Simulation summary

loss of one H atom from adsorbed H<sub>2</sub>O to the Ru(10-15) surface, leaving OH* and H*, at an oxygen precoverage of 13.3 atoms per nm², 1.35 nm² cell
functional: rev-vdW-DF2
remark: this method missed its lab check on clean surfaces' barriers; the barrier may be too high, as the path starts above the reactants' lowest state; the layer rearranges into a higher form than its reference, and a lower one may exist; the search may have missed a lower arrangement of the layer
apparent activation energy relative to the gas-phase reactant: 1.32 eV
ΔΔE_TS (covered − clean, each vs. gas phase): 1.66 eV

surface reaction H<sub>2</sub>(ad) → 2 H(ad) on Mo(321) with coadsorbed SiCl (5.4 nm⁻²), 1.11 nm² cell
functional: rev-vdW-DF2
remark: this method missed its lab check on clean surfaces' barriers; the layer is metastable
apparent activation energy relative to the gas-phase reactant: -0.24 eV
ΔΔE_TS (covered − clean, each vs. gas phase): 0.17 eV